First-principles data

## AlHfNb in Imma
HSE results
atomic volume: 18.9 Å³/atom